First-principles data

a-InGaZnO₄ cooled at a rate of 3 × 10¹² K/s, O atom (bonded to 1 In, 1 Ga and 2 Zn; 2.78 Å from the defect) at an O vacancy (charge +2; the missing O was bonded to 2 Ga and 1 Zn; nearest metals Ga at 1.9 Å, Ga at 2.0 Å, Zn at 2.7 Å, Zn at 2.8 Å and Zn at 3.2 Å) by r2SCAN (remark: such values missed their lab check; a learned potential made the glass; the sign means little, as η is near 1) → electric quadrupole coupling constant C_Q of the O-17 nucleus -2.73 MHz, electric-field-gradient (EFG) asymmetry η 0.90
amorphous In-Ga-Zn oxide (In:Ga:Zn = 2:1:2), O atom (of a hydroxyl; neighbours Zn at 2.04 Å (which has 4 O), In at 2.23 Å (5 O), In at 2.41 Å (4 O); H at 0.984 Å; 0.98 Å from the defect) at interstitial H (charge -1; as a hydroxyl; nearest metals Zn at 2.6 Å, In at 2.7 Å, In at 2.7 Å, Zn at 2.9 Å and In at 2.9 Å) by r2SCAN (remark: such values missed their lab check; a learned potential made the glass; it may ionize in a larger cell; metals trap two of the electrons, and in HSE06 such forms are almost never as stable as charge +1) → electric quadrupole coupling constant C_Q of the O-17 nucleus -5.62 MHz, electric-field-gradient (EFG) asymmetry η 0.29
amorphous In-Zn oxide (In:Zn = 1:2), O atom (bonded to 2 In and 1 Zn at 1.99 to 2.18 Å), defect-free, quenched sample 1 by r²SCAN with semicore states (remark: such values missed their lab check; a learned potential made the glass) → electric quadrupole coupling constant C_Q of the O-17 nucleus 3.80 MHz
amorphous 1:1:2 indium-gallium-zinc oxide, O atom (bonded to 3 In and 1 Zn; 3.89 Å from the defect) at interstitial H (charge +1; as a hydroxyl; nearest metals Zn at 2.5 Å, Zn at 2.6 Å, In at 2.7 Å, In at 2.8 Å and Ga at 2.9 Å) by HSE06 on r²SCAN geometries (remark: such values missed their lab check; a learned potential made the glass; includes a lasting rearrangement of the glass) → electric quadrupole coupling constant C_Q of the O-17 nucleus -3.14 MHz
a-GaZnO (Ga:Zn = 2:1), O atom (bonded to 3 Ga at 1.83 to 1.87 Å), defect-free, quenched sample 2 by r2SCAN (remark: such values missed their lab check; a learned potential made the glass) → electric quadrupole coupling constant C_Q of the O-17 nucleus 5.55 MHz, electric-field-gradient (EFG) asymmetry η 0.34
a-InGaO (In:Ga = 3:1), O atom (bonded to 1 In and 2 Ga at 1.86 to 2.25 Å), defect-free, quenched sample 1 by HSE06 on r²SCAN geometries (remark: such values missed their lab check; a learned potential made the glass) → electric quadrupole coupling constant C_Q of the O-17 nucleus -4.04 MHz
amorphous In-Ga-Zn oxide (In:Ga:Zn = 1:3:6), O atom (of a hydroxyl; neighbours Zn at 2.02 Å (which has 4 O), In at 2.20 Å (6 O), In at 2.26 Å (6 O); H at 1.002 Å; 1.0 Å from the defect) at interstitial H (charge -1; as a hydroxyl; nearest metals Zn at 2.4 Å, Zn at 2.7 Å, In at 2.7 Å, In at 2.7 Å and In at 2.8 Å) by r2SCAN (remark: such values missed their lab check; a learned potential made the glass; metals trap two of the electrons, and in HSE06 such forms are almost never as stable as charge +1; includes a lasting rearrangement of the glass; the sign means little, as η is near 1) → electric quadrupole coupling constant C_Q of the O-17 nucleus -4.15 MHz, electric-field-gradient (EFG) asymmetry η 0.87
amorphous In-Ga oxide (In:Ga = 1:1), O atom (bonded to 2 In and 1 Ga; 3.35 Å from the defect) at interstitial H (charge +1; as a hydroxyl; nearest metals In at 2.6 Å, In at 2.7 Å, Ga at 2.8 Å, In at 2.8 Å and Ga at 2.9 Å) by LAK on r²SCAN geometries (remark: such values missed their lab check; a learned potential made the glass) → electric quadrupole coupling constant C_Q of the O-17 nucleus 4.58 MHz
amorphous 2:2:1 indium-gallium-zinc oxide, O atom (bonded to 1 In and 2 Ga; 2.05 Å from the defect) at interstitial H (charge +1; as a hydroxyl; nearest metals Ga at 2.4 Å, Zn at 2.5 Å, Ga at 2.5 Å, Ga at 2.8 Å and In at 2.9 Å) by r2SCAN (remark: such values missed their lab check; a learned potential made the glass; includes a lasting rearrangement of the glass) → electric quadrupole coupling constant C_Q of the O-17 nucleus 5.01 MHz, electric-field-gradient (EFG) asymmetry η 0.64
amorphous In-Ga-Zn oxide (In:Ga:Zn = 2:1:1), O atom (bonded to 2 In and 1 Ga; 2.86 Å from the defect) at an O vacancy (charge 0; the missing O was bonded to 2 In, 1 Ga and 1 Zn; nearest metals Ga at 1.7 Å, In at 2.0 Å, In at 2.2 Å, Zn at 2.2 Å and Zn at 3.1 Å) by HSE06 on r²SCAN geometries (remark: such values missed their lab check; a learned potential made the glass; it may ionize in a larger cell) → electric quadrupole coupling constant C_Q of the O-17 nucleus 3.38 MHz
amorphous 3:1:2 indium-gallium-zinc oxide, O atom (bonded to 2 In and 2 Ga at 1.91 to 2.43 Å), defect-free, quenched sample 7 by r2SCAN (remark: such values missed their lab check; a learned potential made the glass) → electric quadrupole coupling constant C_Q of the O-17 nucleus 4.69 MHz, electric-field-gradient (EFG) asymmetry η 0.60
amorphous 1:3:2 indium-gallium-zinc oxide, O atom (neighbours Ga at 1.81 Å (which has 3 O), Ga at 1.90 Å (4 O), Zn at 2.09 Å (4 O); 2.7 Å from the defect) at an O vacancy (charge +2; the missing O was bonded to 2 Ga and 1 Zn; nearest metals Ga at 2.3 Å, Zn at 2.7 Å, Ga at 3.2 Å, Ga at 3.4 Å and Zn at 3.5 Å) by r2SCAN (remark: such values missed their lab check; a learned potential made the glass) → electric quadrupole coupling constant C_Q of the O-17 nucleus 4.40 MHz, electric-field-gradient (EFG) asymmetry η 0.63
amorphous 4:2:3 indium-gallium-zinc oxide, O atom (bonded to 2 In and 1 Ga at 1.87 to 2.19 Å), defect-free, quenched sample 1 by r2SCAN (remark: such values missed their lab check; a learned potential made the glass) → electric quadrupole coupling constant C_Q of the O-17 nucleus 4.44 MHz, electric-field-gradient (EFG) asymmetry η 0.22
amorphous In-Ga oxide (In:Ga = 1:5), O atom (bonded to 3 Ga; 2.77 Å from the defect) at an O vacancy (charge 0; the missing O was bonded to 3 Ga; nearest metals Ga at 1.4 Å, Ga at 1.5 Å, Ga at 2.3 Å, Ga at 2.7 Å and Ga at 3.4 Å) by r2SCAN (remark: such values missed their lab check; a learned potential made the glass; includes a lasting rearrangement of the glass) → electric quadrupole coupling constant C_Q of the O-17 nucleus 6.35 MHz, electric-field-gradient (EFG) asymmetry η 0.35